| compound | symmetry | case | method | remark | result | experiment |
|---|---|---|---|---|---|---|
| CH3CH2I* → CH3CHI* + H* step on rhodium(111) carrying 2.5 preadsorbed N,N'-dimethylacetamidinate (Me-amd) ligands per nm² | - | 1.57 nm² cell, Me-amd: N,N'-dimethylacetamidinate | r2SCAN+rVV10//rev-vdW-DF2 | the same calculation in rev-vdW-DF2 missed its lab check on clean surfaces' barriers; the barrier may be too high, as the path starts above the reactants' lowest state; any barrier to entering the layer is left out; the slab's lower magnetic state isn't used | Ea,app (from the gas-phase reactant) -0.24 eV | - |
| amorphous 10:1:1 indium-gallium-zinc oxide | - | O atom (bonded to 2 In and 1 Ga; 3.54 Å from the defect) at interstitial H (charge -1; as a hydroxyl; nearest metals In at 2.6 Å, In at 2.6 Å, In at 2.7 Å, In at 2.8 Å and In at 3.1 Å) | HSE06 on r2SCAN geometries | such values missed their lab check; a learned potential made the glass; it may ionize in a larger cell; metals trap two of the electrons, and in HSE06 such forms are almost never as stable as charge +1 | NQCC C_Q for ¹⁷O 3.67 MHz | - |
| amorphous form of Ga2O3 | - | O atom (neighbours Ga at 1.86 Å (which has 4 O), Ga at 1.88 Å (5 O), Ga at 1.95 Å (5 O)), defect-free, melt-quenched sample 6 | r2SCAN ΔSCF | not checked against measurements; a learned potential made the glass | EB(O 1s) − ⟨EB(O 1s, defect-free film)⟩ 0.30 eV | - |
| Sb | R-3m | (0001) surface, A7 structure, 19.4 Å slab, relaxed in the 1×1 cell, cut between atomic planes 2.37 Å apart | r²SCAN | - | workfunction 4.22 eV | Sb (rhombohedral, R-3m): work function = 4.6 eV |
| dissociation of adsorbed N(CH3)2 into adsorbed CH3NCH2 and H on the Co/Si-terminated CoSi2(110) surface | - | - | rev-vdW-DF2 | this method missed its lab check | activation energy from the adsorbed reactant 1.18 eV | - |
| amorphous Zr2Al2O7 | - | reaction Al-O + H2 → Al-H + H-O of one molecule with one Al-O bond, lowest found in a search over such bonds | r2SCAN on r2SCAN+rVV10 geometries | barely checked against measurements; a learned potential made the glass; probably about 0.2 eV too low, to judge by coupled cluster on molecules; the search is unsure in glasses with a metal | barrier height ΔE‡ relative to the infinitely separated molecule and glass 1.38 eV | - |
| the gas-phase reaction AlMeCl2 → AlCl2 + Me | - | - | a collision-limit estimate on ωB97M-V//PBE0-D3(BJ) | not checked against measurements | log10 of the upper-bound first-order rate constant (s⁻¹) in the high-pressure limit at 200 °C -22.1; log10 of the upper-bound first-order rate constant (s⁻¹) in the high-pressure limit at 300 °C -15.2; log10 of the upper-bound first-order rate constant (s⁻¹) in the high-pressure limit at 400 °C -10.3 | - |
| w-AlN | - | nitrogen monovacancy adjacent to silicon on the aluminum site (V_{N}–Si_{Al}), charge +1, spin 1/2, about Cs symmetry, nucleus: Al with 4 N at 1.87 to 1.92 Å, 3.09 Å from the atom with the most spin, mean of 2 alike | PBEsol on HSE06 geometries | - | quadrupole coupling constant CQ(²⁷Al) 3.59 MHz; integrated spin magnetization in the atom's Voronoi volume 0.007 electrons | - |
| clean Ru(0001) | - | band of the C-O stretch of CO bonded to Ru (mixed with the C-O stretch of CO bonded to W; 2 modes per cell) at the reacting site after the step W(CO)5* → W(CO)4* + CO* (earlier: W(CO)6 dissociates at its bond to CO), lateral cell size 1.0 nm² | GGA-PBEsol | such values missed their lab check in r2SCAN+rVV10; the product may have lower forms | intensity-weighted centroid of the harmonic frequencies 1983 cm-1 | - |
| an As vacancy near the interface of pseudomorphic In0.5Ga0.5P on GaAs(001) | - | 2.1 Å into the GaAs from interface 1, at a site bonded to 4 Ga | TASK | one site in one model; the same calculation in HSE06 missed its lab check | trap energy ET − EV for the +1/-1 transition, with respect to the GaAs valence band 0.66 eV | - |
| clean Ta(110) | - | ordered monolayer of the alkyne C14H26 (R-C≡CH → RCC* + ½ H2, R = dodecyl), 4.35 molecules per square nanometre, with 1 in the computational cell | rev-vdW-DF2 | this kind of calculation missed its lab check; such changes were mostly too negative | work function change upon coating -0.94 eV | - |
| I-adsorbed Ge(100) (θ = 9.4 I/nm², clean starting surface: p(2×2), buckled dimers) | - | removal of one surface atom as GeI2(g), lateral cell area of 1.28 nm² | HSE06//r2SCAN+rVV10 | not checked against measurements; a rebuilt layer, which a real surface needn't reach; an upper bound | ΔE_removal at the most favorable site found, with any ligands drawn from the surface 0.83 eV | - |
| step MoO2F2* + B* → MoO2F* + BF* on Mo(110) with a preadsorbed B coverage of 23.2 nm⁻² | - | simulation cell of 1.12 nm² in the surface plane | harmonic transition-state theory on RPBE//rev-vdW-DF2 | may be too fast, as any rise to the separated fragments isn't counted | log10 of the site-normalized forward rate constant in s⁻¹ at unit coverages, 200 °C -0.2; log10 of the site-normalized forward rate constant in s⁻¹ at unit coverages, 300 °C 2.0; log10 of the site-normalized forward rate constant in s⁻¹ at unit coverages, 400 °C 3.6 | - |
| Al/Cu-terminated η2-CuAl(001) slab (axes b < c < a) with adsorbed atomic P | - | simulation cell of 1.23 nm² in the surface plane | rev-vdW-DF2 | not checked against measurements; the surface itself rearranges; lies above a mixture of thinner and denser layers in rev-vdW-DF2; may be far too high, as forms that rebuild the surface were set aside | integral formation energy per adsorbate at 12.2 nm⁻², PH3(g)/H2(g) references -0.48 eV | - |
| Al(CH3CH(CH3)O)(CH3)F + HF → Al(CH3CH(CH3)O)F2 + CH4 (gas phase) | - | - | CCSD(T)//ωB97X-D3(BJ) | - | ΔrH(298 K) -170.2 kJ mol⁻¹ | - |
| aqueous HCl attack on the In-O bond joining In(OH)2(H2O) and OGa(OH)2(H2O) in a cluster model of an In/Ga/Zn/Sn oxide like IGZO or ITO | - | microsolvated by 3 additional H2O, c(preassociated etchant) = 1 mol/L, entering ligand first adds to the metal center | ωB97M-V/SMD//B3LYP-D4 | this method missed its lab check; the metal has fewer neighbors than in many solids, so may react far more easily than its film; the metal may hold too few waters; ωB97M-V's barriers on metals are below measured ones; forms with a further bridge, which can be much lower, were left out | Gibbs free energy barrier at 25 °C (largest rise from the reactants or any preceding minimum) 36.9 kJ mol⁻¹; log10 of the pseudo-first-order Eyring rate constant per bond in s⁻¹ at 25 °C and 1 mol/L preassociated etchant 6.3 | - |
| an extra V atom in amorphous TaC | - | relaxed from the largest voids, mean over sites | PBEsol on r2SCAN geometries | the same calculation in r2SCAN missed its lab check; a learned potential made the glass; an estimate, as the glass settled further at some sites; the glass settled further at some sites; single hops understate the barrier to diffusion | solution energy at the saddle point of the lowest-barrier hop, relative to bulk V 0.18 eV | - |
| Ti5Si3 | P6_3/mcm, no. 193 | migration of the sulfur interstitial, in the (001) plane, where transport is slowest | PBEsol + harmonic transition-state theory on rescaled r2SCAN geometries and vibrations | not checked against measurements; a lower path may have been missed | log10 diffusivity (m²/s, T = 100 °C) -87.0; log10 diffusivity (m²/s, T = 400 °C) -50.3; log10 diffusivity (m²/s, T = 800 °C) -33.4; diffusion Ea (local Arrhenius slope, 400 °C) 6.09 eV; log10 of the diffusion pre-exponential factor D0 (m²/s) at 400 °C -4.7 | - |
| the gas-phase ligand exchange WO(C2H5)F3 + Zn(C2H5)2 → WO(C2H5)2F2 + Zn(C2H5)F | - | - | ωB97M-V//ωB97X-D3(BJ) | - | Eckart κ(T) for the highest transition state at T = 100 °C 1; Eckart κ(T) for the highest transition state at T = 200 °C 1; Eckart κ(T) for the highest transition state at T = 300 °C 1; Eckart κ(T) for the highest transition state at T = 400 °C 1 | - |
| rutile GeO2 | - | sulfur interstitial (S_{i}), in the lowest-lying minimum on its diffusion path | r²SCAN | a rival form or path lies close; not checked against measurements | relaxation volume at charge +2, Fermi level at the top of the valence band 20.3 Å3; relaxation volume (charge state +2, electron reservoir at the CBM) 36.7 Å3 | - |
| α-cristobalite SiO2(101) surface with 4.9 single silanol groups per nm² | - | band of the skeletal bend at N bonded to two C and Sn (mixed with the Sn-N stretch of N bonded to two C and Sn; skeletal bend at Sn bonded to three N and O; one mode per cell) at the reacting site after the step O-SiMe3* + Sn(NMe2)4 → O-Sn(NMe2)3* + SiMe3(NMe2) (earlier: SiMe3(NMe2) binds at O-H and loses NMe2 as HNMe2), lateral cell size 1.6 nm² | r2SCAN+rVV10 | the product may have lower forms | relative contribution of the named vibration to the band 38 % | - |
| amorphous InGaZnO4 (cooled at 270 K/ps) | - | O atom (neighbours Zn at 2.03 Å (which has 5 O), In at 2.05 Å (6 O), In at 2.14 Å (4 O); 3.57 Å from the defect) at an O vacancy with one H 3.0 Å away (charge -1; as H on metal; the missing O was bonded to 1 In, 1 Ga and 1 Zn; the metals nearest to the vacant site are Zn at 1.6 Å, In at 2.0 Å, Ga at 2.5 Å, Zn at 3.1 Å and Zn at 3.5 Å) | r2SCAN ΔSCF | not checked against measurements; a learned potential made the glass; it may ionize in a larger cell; metals trap two of the electrons, and in HSE06 such forms are almost never as stable as charge +1; includes a lasting rearrangement of the glass; without the cell's charged background, about 0.2 eV higher per unit of positive charge | EB(O 1s) − ⟨EB(O 1s, defect-free film)⟩ -1.50 eV | - |
| ScAl | Pm-3m, no. 221 | vacancy-assisted bismuth migration, Al-site substitutional–vacancy pair, vacancy also on the Al site | r²SCAN | this method missed its lab check; the whole cell distorts, so it may depend on the cell's size; an upper bound | activation energy for diffusion with a frozen-in vacancy concentration 2.26 eV | - |
| Mg at the Σ7 (111) twist grain boundary in fcc Cu | - | 0.86 solute atoms per nm² | r²SCAN | this method missed its lab check | solute segregation energy from its most stable site in bulk Cu to the most favourable segregation site (negative for exothermic segregation) -0.21 eV | - |
| Al3Ti | I4/mmm | interstitial C next to a vacancy of Ti, D022 structure | r2SCAN + defect scattering theory | not checked against measurements; probably only metastable against splitting into two defects | Tr(Δρ0)/(3c) (c → 0) 35.0 μΩ cm per at.%; dρ_0,a/dc (c → 0) 32.1 μΩ cm per at.%; specific residual resistivity along the c axis (dilute limit) 40.7 μΩ cm per at.% | - |
| Al2O3 on 4H-SiC(0001) | - | Al atom (bonded to 2 O at 1.77 to 1.79 Å, 1 C at 1.97 Å and 1 Al at 2.59 Å; 2.0 Å from the defect's centre; 1.1 Å into the amorphous Al2O3 from the interface at the C face (000-1) of 4H-SiC) at an O vacancy (charge -1; spin moment 1 μB; 1.8 Å into the amorphous Al2O3 from the interface at the C face (000-1) of 4H-SiC) in a stack | HSE06 ΔSCF | atoms' shifts narrowly missed their lab check; one small model of the interface; the mean of any spin-split line; the frozen core made Al's shifts 12% off in test molecules | Al 2p core-level shift (CLS) referenced to the same atom in the defect-free cell -1.49 eV | - |
| As vacancy near the heterointerface of Al0.25Ga0.75As grown pseudomorphically on GaAs(001) | - | 0.7 Å into the GaAs from interface 1, site bonded to 4 Ga | HSE | one site in one model; a metastable level; this method missed its lab check | trap energy ET − EV for the +3/+2 transition, with respect to the GaAs valence band 0.08 eV; thermodynamic transition level (+3/+2), energy below the conduction band edge of GaAs 1.17 eV; trap energy ET − EV for the +3/+2 transition, with respect to the Al0.25Ga0.75As valence band 0.22 eV; thermodynamic transition level (+3/+2), energy below the conduction band edge of Al0.25Ga0.75As 1.35 eV; trap energy ET − EV for the +1/0 transition, with respect to the GaAs valence band 0.75 eV; thermodynamic transition level (+1/0), energy below the conduction band edge of GaAs 0.50 eV | - |
| interstitial H near the interface of Al2O3 on Ge(001) | - | 6.8 Å into the Ge from interface 2, the lower (001) face of Ge against Al2O3, bonded to 2 Ge at charge +1, bonded to 1 Ge at charge -1 | HSE | one site in one model; not converged with the cell's size; this method missed its lab check | U_eff (q = 0) -0.16 eV | - |
| diffusion of the pair of substitutional Ta and a vacancy on Si sites along the (114)[1-10] symmetric tilt grain boundary in C11b MoSi2 | - | - | r²SCAN | not checked against measurements; may be too low, as the bulk's cell is small | E_segr vs the same defect in bulk MoSi2 (<0 = bound) -4.02 eV | - |
| Ni | Fm-3m, no. 225 | [111] tensile deformation with full transverse and shear relaxation | GGA-PBEsol | - | true stress σ at a tensile strain of 1% 3.64 GPa; true stress σ at a tensile strain of 2.5% 8.68 GPa; true stress σ at a tensile strain of 5% 16.1 GPa; true stress σ at a tensile strain of 7.5% 22.4 GPa; true stress σ at a tensile strain of 10% 27.4 GPa; true stress σ at a tensile strain of 12.5% 31.3 GPa | - |
| HfO2/SiO2/strained-Si0.75Ge0.25(001) stack (Si in-plane lattice parameter) | - | Si atom (bonded to 3 Si at 2.30 to 2.33 Å; 2.6 Å from the defect's centre; 4.6 Å into the Si0.75Ge0.25 from the Si0.75Ge0.25/SiO2 interface at the channel's upper face) at C on Si's site with added H (charge -1; 3.0 Å into the Si0.75Ge0.25 from the Si0.75Ge0.25/SiO2 interface at the channel's upper face) in a stack | r2SCAN ΔSCF on HSE06 geometries | atoms' shifts narrowly missed their lab check; one small model of the interface; the alloy is an ordered stand-in; the frozen core made Si's shifts 12% too large in test molecules | EB(Si 2p) − ⟨EB⟩(Si 2p inside defect-free Si0.75Ge0.25) -1.40 eV | - |
| shorted capacitor of wurtzite Al0.67Sc0.33N (0001) on Ti-ended TiN(111) and under W(110) | - | 8 cation planes thick, ordered alloy with zigzag chains of the rarer cation, rock-salt TiN and bcc W strained to fit the film, abrupt single-domain model, polarized away from the top interface, planes counted from the interface that the polarization points away from | r2SCAN+rVV10 | not checked against measurements; the bottom electrode is strained by up to 5.6% | out-of-plane component of the cation–anion relative polar displacement for cation layer 7 0.52 Å; out-of-plane component of the cation–anion relative polar displacement for cation layer 8 0.56 Å | - |